Simulation summary

| formula | symmetry | case | theory | remark | result |
|---|---|---|---|---|---|
| Aurivillius-phase SrBi2Ta2O9 | Cmc21 | In on Bi's site | r2SCAN with HSE06 band edges | a further charge may be stable | highest stable charge 0.00 e |
| monoclinic As2Se3 | P21/c | Nb on As's site, on the 4e site with 3 Se neighbours at a mean 2.43 Å | HSE06 | - | highest stable charge 2 e; lowest stable charge -2 e |
| Al8SbAs7 | F-43m | Ti at an interstitial site (Ti_i), an ordered alloy | r2SCAN with HSE06 band edges | a lower state may be missing; a further charge may be stable | highest stable charge 2 e; lowest stable charge 0.00 e |
| luzonite Ga3AlAs4 | - | Cu at an interstitial site (Cu_i), an ordered alloy | r2SCAN with HSE06 band edges | a lower state may be missing | highest stable charge 1 e |
| Si2CN4 | Aea2 | Al replacing Si (Al_Si) | HSE06 | a further charge may be stable; not checked against measurements | highest stable charge 0.00 e |
| MgZnSe2 | P-4m2 | Ag on Mg's site, an ordered alloy | DD-RSH-CAM | a charge may not be stable; a lower state may be missing; a further charge may be stable; this method missed its lab check | highest stable charge 2 e |
| MgZn3Se4 | P-43m | Nb replacing Mg (Nb_Mg), an ordered alloy | DD-RSH-CAM | - | highest stable charge 3 e; lowest stable charge 0.00 e |
| rhombohedral LiNbO3 | R3c | Bi replacing Nb (Bi_Nb) | r2SCAN with HSE06 band edges | a further charge may be stable | highest stable charge 0.00 e; lowest stable charge -2 e |
| MgZnO2 | Pmc21 | Er replacing Mg (Er_Mg), an ordered alloy | HSE06 | a further charge may be stable; this method missed its lab check | highest stable charge 1 e; lowest stable charge 0.00 e |
| Mg3CdTe4 | P-43m | C replacing Mg (C_Mg), an ordered alloy | DD-RSH-CAM | - | highest stable charge 2 e; lowest stable charge -3 e |
| Pb2ZrTiO6 | R3m | Mn replacing Zr (Mn_Zr) | DD-RSH-CAM | a further charge may be stable; this method missed its lab check | highest stable charge 3 e |
| Bi3SbTe6 | R-3m | Ar at an interstitial site (Ar_i), an ordered alloy | HSE06 | a lower state may be missing; the carriers may be the host's own; a charge may not be stable; the guest may have taken a host atom's site; a further charge may be stable; this method missed its lab check | highest stable charge 4 e |